Computed values

| compound | system | functional | remark | result |
|---|---|---|---|---|
| bare Cu(111) surface | tetrakis(tert-butoxo)hafnium adsorbed, 1.48 nm² surface unit cell | r2SCAN+rVV10 | - | change in the cell's dipole moment on adsorption (positive if its positive end points outward) 0.98 e Å; change in work function on adsorption -1.19 eV; zero-point correction to the adsorption energy -0.03 eV; harmonic entropy of adsorption (250 °C, 1 bar) -271 J/(mol K) |
| clean (100) surface of TiN | 1-hexene adsorbed, 1.16 nm² surface unit cell | r2SCAN+rVV10 | crowded by its periodic images | change in the cell's dipole moment on adsorption (positive if its positive end points outward) 0.20 e Å; change in work function on adsorption -0.33 eV; zero-point correction to the adsorption energy 0.00 eV; harmonic entropy of adsorption (250 °C, 1 bar) -180 J/(mol K) |
| OH-terminated a-HfO$_{2}$ (6.7 groups/nm²) with MoCl$_{5}$ dissociatively chemisorbed as MoCl$_{4}$* + Cl* | H2 adsorbed, 1.19 nm² surface unit cell | r2SCAN+rVV10 | one patch of a glass that a learned potential made | change in the cell's dipole moment on adsorption (positive if its positive end points outward) 0.01 e Å; zero-point correction to the adsorption energy 0.06 eV; harmonic entropy of adsorption (250 °C, 1 bar) -77 J/(mol K) |
| Si(100)-2×1:Cl, with a single Cl on every dimer atom | GeCl4 adsorbed, 1.18 nm² surface unit cell | r2SCAN+rVV10 | - | change in the cell's dipole moment on adsorption (positive if its positive end points outward) -0.03 e Å; zero-point correction to the adsorption energy 0.01 eV; harmonic entropy of adsorption (250 °C, 1 bar) -149 J/(mol K) |
| hydroxylated monoclinic ZrO2(-111), with 4.5 bridging OH per nm², carrying the product of O-H* + Ru(EtCp)2 → O-Ru(EtCp)* + EtCpH | H2 adsorbed, 1.33 nm² surface unit cell | r2SCAN+rVV10 | the precursor's own reaction is doubtful | change in the cell's dipole moment on adsorption (positive if its positive end points outward) 0.11 e Å; zero-point correction to the adsorption energy 0.16 eV; harmonic entropy of adsorption (250 °C, 1 bar) -122 J/(mol K) |
| bare W(110) surface | H2 adsorbed on a full inhibitor layer of acetic acid (bound by AcOH → C2H3O2* + ½ H2; 7.4 per nm²), 1.48 nm² surface unit cell | r2SCAN+rVV10 | - | change in the cell's dipole moment on adsorption (positive if its positive end points outward) 0.00 e Å; change in work function on adsorption 0.00 eV; zero-point correction to the adsorption energy 0.04 eV; harmonic entropy of adsorption (250 °C, 1 bar) -59 J/(mol K) |
| bare Mo(110) surface | H2 adsorbed on a full inhibitor layer of chlorotrimethylsilane (bound by SiMe3Cl → SiC3H9* + Cl*; 2.0 per nm²), 1.54 nm² surface unit cell | r2SCAN+rVV10 | - | change in the cell's dipole moment on adsorption (positive if its positive end points outward) 0.00 e Å; change in work function on adsorption -0.01 eV; zero-point correction to the adsorption energy 0.06 eV; harmonic entropy of adsorption (250 °C, 1 bar) -80 J/(mol K) |
| a-Al$_{2}$O$_{3}$ (7.2 OH/nm²) | dichlorodimethylsilane adsorbed, 1.11 nm² surface unit cell | r2SCAN+rVV10 | one patch of a glass that a learned potential made; the slab has a lower form | change in the cell's dipole moment on adsorption (positive if its positive end points outward) -0.31 e Å; zero-point correction to the adsorption energy 0.05 eV; harmonic entropy of adsorption (250 °C, 1 bar) -186 J/(mol K) |